Computed values

Ba<sub>8</sub>Bi<sub>4</sub>ScGa<sub>3</sub>O<sub>24</sub> (I4/mmm) was studied in r²SCAN, where its bulk modulus K equals 139 GPa.
Y<sub>3</sub>HfZn<sub>10</sub> (Immm) was studied in r²SCAN, where its bulk modulus K equals 86 GPa.